* Rh(CH2CHCH2)(CO)2/RhSi(011) (MnP-type, b < a < c setting, Si-terminated) with 12.6 H/nm² preadsorbed, in-plane cell area 1.58 nm²: r²SCAN+rVV10//rev-vdW-DF2 (remark: the same calculation in rev-vdW-DF2 missed its lab check on clean surfaces; the layer rearranges into a higher form than its reference, and a lower one may exist) chemisorption or physisorption energy (negative if bound) -1.84 eV, ΔΔE_ads vs. clean surface (positive = weaker binding) 1.32 eV
* MoCo2B4 (space group Immm): r²SCAN + Boltzmann transport (remark: this method missed its lab check) ρ_ph along the a axis at 673 K 29.5 μΩ-cm, ρ_b(673 K), phonon-limited 25.2 μΩ-cm, phonon-limited electrical resistivity along c at 673 K 41.0 μΩ-cm, phonon-limited electrical resistivity at 673 K, averaged over directions 30.6 μΩ-cm
* MgZnO2 (Pmc21) with Mo on 6.25% of the Zn sites (1.3×10²¹ cm⁻³), ordered alloy, periodic array of neutral dopants, at the undoped r2SCAN lattice, site symmetry 1, no spin-orbit coupling: DFT (r2SCAN) (remark: not checked against measurements; another form is close in energy, and other methods may prefer it; dopant states pin the Fermi level, so the carrier count is an estimate) calculated Mo d in-gap level position (majority spin, mean) relative to the valence band maximum 1.96 eV, calculated majority-spin in-gap Mo d level, bottom relative to E_VBM 1.87 eV, calculated E_top of the majority-spin Mo d gap level − E_VBM 2.05 eV, occupancy of the majority-spin Mo d-like gap state 100 %, Mo site-projected fraction of the majority-channel Mo d-like gap level 79 %
* c-boron nitride, vacancy–C defect pair (VB–CB), charge -1, spin 1/2, about Cs symmetry, nucleus: B with 4 N at 1.48 to 1.60 Å, 3.05 Å from the atom with the most spin, mean of 2 alike: r²SCAN on HSE06 geometries boron-11 quadrupole coupling constant (QCC) -1.22 MHz, integrated spin magnetization in the atom's Voronoi volume -0.002 electrons
* Ni(CH2CHCH2)2/SiCl-covered δ-Ni2Si(100) (b < a < c, Ni-terminated, 8.6 SiCl/nm²), in-plane cell area 1.05 nm²: rev-vdW-DF2 (remark: this method missed its lab check on clean surfaces; the layer has a lower arrangement that the search missed; the clean surface was searched harder than the layer; it binds differently on the clean surface) ΔΔE_ads vs. clean surface (positive = weaker binding) 2.56 eV
* α-stannous oxide, vacancy–F defect pair (VO–FO), charge +1, atom: F with 4 Sn at 2.30 to 2.44 Å and 3 O at 2.57 to 2.62 Å, part of the defect: PBEsol ΔSCF on r²SCAN geometries (remark: such values missed their lab check, which had only other elements) F 1s BE shift referenced to the fluorine-on-oxygen defect with charge +1 -0.10 eV
* CCCH(O)O* dissociation into HCOO* and C2* on Ir(100): rev-vdW-DF2 (remark: this method missed its lab check) activation energy (E_a) relative to the adsorbed reactant state 0.31 eV
* Ga2O3 with an amorphous structure, O atom (neighbours Ga at 1.75 Å (which has 3 O), Ga at 1.81 Å (4 O); 2.66 Å from the defect) at an O vacancy (charge +2; the missing O was bonded to 3 Ga; nearest metals Ga at 2.4 Å, Ga at 2.5 Å, Ga at 2.7 Å, Ga at 3.1 Å and Ga at 3.7 Å), spectral broadening 1 eV, measured ZnO peak used as the energy calibration standard: r²SCAN with half a core hole (remark: not checked against measurements; a learned potential made the glass; includes a lasting rearrangement of the glass) O K-edge σ_abs at peak 1 of 5 0.55 Mb, O K-edge absorption cross section at the 2nd of 5 peaks 0.66 Mb, oxygen K-edge X-ray absorption cross section at peak 3 of 5 1.10 Mb, cross section at the 4th of 5 maxima in the O K-edge XANES 0.92 Mb, cross section at the 5th of 5 maxima in the O K-edge XANES 0.41 Mb
* wurtzite ZnO (space group P63mc), Pt on Zn's site, net spin 0 μB at charge 0 and 1 μB at charge -1, in a metastable form at charge 0: HISS (remark: such values missed their lab check) E_rel (q = 0, from the q = -1 geometry) 0.96 eV, Huang–Rhys S of the final charge state 0 after a vertical transition at the geometry of charge state -1 31, effective phonon energy at charge 0, 0/-1 configuration coordinate 27 meV, E_rel (q = -1, from the q = 0 geometry) 1.09 eV, Huang–Rhys S of the final charge state -1 after a vertical transition at the geometry of charge state 0 37, effective phonon energy at charge -1, 0/-1 configuration coordinate 26 meV
* cubic ordered Mg0.125Zn0.875Se (space group F-43m), Pb substituting for Zn (PbZn), alloy with ordered site occupancy, 4b crystallographic site with 4 adjacent selenium atoms, 2.47 Å away on average: DD-RSH-CAM emission FWHM at 300 K for electron capture in charge state +1 0.31 eV
* adsorbed CO on Mo(110) with preadsorbed F at 10.7 atoms/nm², in-plane cell area 1.12 nm²: r²SCAN+rVV10//rev-vdW-DF2 (remark: the same calculation in rev-vdW-DF2 missed its lab check on clean surfaces; the layer rearranges into a higher form than its reference, and a lower one may exist; the layer has a lower arrangement that the search missed) chemisorption or physisorption energy (negative if bound) -1.69 eV, ΔΔE_ads vs. clean surface (positive = weaker binding) 0.47 eV
* reaction Cu(hfac)(cod)* → Cu(cod)* + hfac* on Al-terminated θ-CuAl2(001) precovered with 1.6 CH3CH(CH2)CH3 per nm², 1.83 nm² cell, cod: 1,5-cyclooctadiene, hfac: hexafluoroacetylacetonate: harmonic transition-state theory on r²SCAN+rVV10//rev-vdW-DF2 (remark: the same calculation in rev-vdW-DF2 missed its lab check on clean surfaces' barriers; the layer has a lower arrangement that the search missed; the layer rearranges into a lower form than its reference; no saddle was found on the path; may be too fast, as any rise to the separated fragments isn't counted) log10 γ (reaction probability per gas-phase collision with the surface, no blocking by the layer, 300 °C) 0.0
* gas-phase ion-pair formation e⁻ + ZrCl3(OEt) → ZrCl2(OEt)⁺ + Cl⁻ + e⁻: CCSD(T)//ωB97X-D3(BJ) (remark: not checked against measurements) thermochemical threshold at 0 K 8.55 eV
* monolayer WSe2, one impact of a neutral 25 eV Xe atom, incidence along the surface normal, lateral distance 0.51 Å to an Se at the top and 1.48 Å to a W 1.7 Å below the top, slab temperature 0 K, at peak projectile force: DFT (r2SCAN) (remark: not checked against measurements; one trajectory, not a mean) E_pot relative to the resting slab plus the isolated projectile 11.11 eV
* a Si dangling bond (backed by one Ge, one O and one Si) near the interface of HfO2/SiO2 on Si0.5Ge0.5(001) strained to Si, 0.4 Å into the Si0.5Ge0.5 from interface 4, the lower (001) face of Si0.5Ge0.5 against SiO2, total charge 0, reaction: Si-H + H′2 → Si-H′ + HH′: r²SCAN + transition-state theory with a kT/h prefactor (remark: one path at one site in one model; the same calculation in HSE06 missed its lab check) log10(k_f/s⁻¹) with zero-point energy correction at 125 °C -16.1, log10(k_f/s⁻¹) with zero-point energy correction at 400 °C -4.0
* gaseous NbHEt4, name: tetraethylhydridoniobium: G0W0@ωB97X-D3(BJ)//ωB97X-D3(BJ) (remark: not checked against measurements) negative of the energy of occupied level 1 relative to vacuum, counted from the highest, degenerate levels grouped 8.7 eV, negative of the energy of occupied level 2 relative to vacuum, counted from the highest, degenerate levels grouped 9.2 eV, negative of the energy of occupied level 3 relative to vacuum, counted from the highest, degenerate levels grouped 9.8 eV, negative of the energy of occupied level 4 relative to vacuum, counted from the highest, degenerate levels grouped 11.8 eV, negative of the energy of occupied level 5 relative to vacuum, counted from the highest, degenerate levels grouped 12.5 eV, negative of the energy of occupied level 6 relative to vacuum, counted from the highest, degenerate levels grouped 12.7 eV
* am-HfO2 with a surface OH concentration of 6.7 per nm², Hf atom (in Cl2Hf; bonded to 2 Cl, and to 4 O of the surface) of the adsorbed product of the step O-H* + O-HfCl3* → (O)2HfCl2* + HCl (earlier: HfCl4 binds at O-H and loses Cl as HCl), coverage 0.84 × 10¹⁴ cm⁻²: HSE06 ΔSCF on r²SCAN+rVV10 geometries (remark: not checked against measurements; one small patch, and a learned potential made the glass; the product may have lower forms; less sure for a transition metal in a compound) Hf 4f7/2 binding energy shift relative to Hf bonded to 4 Cl in gas-phase HfCl4 -3.25 eV
* gaseous Ir(acac)(CO)2, name: (acetylacetonato)dicarbonyliridium: G0W0@ωB97X-D3(BJ)//ωB97X-D3(BJ) (remark: not checked against measurements) negative of the energy of occupied level 1 relative to vacuum, counted from the highest, degenerate levels grouped 8.2 eV, negative of the energy of occupied level 2 relative to vacuum, counted from the highest, degenerate levels grouped 8.7 eV, negative of the energy of occupied level 3 relative to vacuum, counted from the highest, degenerate levels grouped 9.0 eV, negative of the energy of occupied level 4 relative to vacuum, counted from the highest, degenerate levels grouped 9.7 eV, negative of the energy of occupied level 5 relative to vacuum, counted from the highest, degenerate levels grouped 9.8 eV, negative of the energy of occupied level 6 relative to vacuum, counted from the highest, degenerate levels grouped 10.6 eV
* AlN(0001) with 75% OH and 25% H2O on the top-layer Al sites, Si atom (bonded to 2 H and 2 Cl, and to O of the surface) of intact adsorbed SiH2Cl2, coverage 1.00 × 10¹⁴ cm⁻²: HSE06 ΔSCF on r²SCAN+rVV10 geometries (remark: not checked against measurements; the slab has an unscreened polarization field; the surface is metastable, as it has a lower form; at best metastable, as a reacted form is lower; a bond of the surface opens) Si 2p3/2 core-electron binding energy shift (ΔCEBE) from Si attached to 2 H and 2 Cl in an isolated SiH2Cl2 molecule -2.45 eV
* uncoated beta-Mo2N(001), ordered monolayer of the carboxylic acid C9H18O2 (R-COOH → RCOO* + ½ H2, R = octyl): r²SCAN+rVV10 on rev-vdW-DF2 geometries (remark: this kind of calculation missed its lab check; r2SCAN+rVV10's magnetism here may be an artefact) surface coverage giving the lowest energy per molecule, out of 3.69 and 5.54 5.54 molecules/nm²
* Ge_2O≡Ge dangling bond near the Ge(001)/HfO2 interface, 0.4 Å into the Ge from interface 2, the lower (001) face of Ge against HfO2, total charge 0, reaction: Ge• + HF → Ge-F + H: HISS (remark: one path at one site in one model; may include a change elsewhere in the stack; not checked against measurements) ΔE(∞), reactants and products each at infinite separation 1.47 eV
* amorphous ternary oxide containing indium and zinc in a mole ratio of 1 to 3, In atom (bonded to 5 O; 3.80 Å from the defect) at interstitial H (charge -1; as H on metal; nearest metals Zn at 1.7 Å, In at 1.9 Å, Zn at 2.2 Å, In at 2.5 Å and Zn at 2.9 Å): DFT (r2SCAN) (remark: such values missed their lab check, which had only other elements; a learned potential made the glass; usually not the lowest form at this charge) ¹¹⁵In quadrupole coupling C_Q (eQV_zz/h) 249 MHz, EFG tensor asymmetry 0.52
* ZrO2 in the polar orthorhombic phase (space group Pca2_1, No. 29) with uncompensated V_O on 1.56% of O sites, Zr32O63 supercell of a (001) film at 0% biaxial strain, uniform switching path through the tetragonal structure: DFT (LDA) (remark: not checked against measurements) polarisation switching barrier 42.0 meV per formula unit, relative energy of the reversed state (initial state = 0, dopants not redistributed) 0.2 meV per formula unit, ½ΔP on switching, c-axis component 57.6 μC/cm2
* a-In–Ga–Zn–O with cation ratio In:Ga:Zn = 1:1:4, Ga atom (bonded to 4 O; 3.23 Å from the defect) at an O vacancy with one H 3.8 Å away (charge -1; as H on metal; the missing O was bonded to 1 In, 1 Ga and 2 Zn; the metals nearest to the vacant site are Zn at 1.6 Å, In at 1.6 Å, Zn at 2.1 Å, Zn at 2.4 Å and Ga at 2.9 Å): DFT (r2SCAN) (remark: such values missed their lab check; a learned potential made the glass; it may ionize in a larger cell; metals trap two of the electrons, and in HSE06 such forms are almost never as stable as charge +1) quadrupole interaction constant C_Q of the ⁷¹Ga nucleus -7.7 MHz, EFG tensor asymmetry 0.53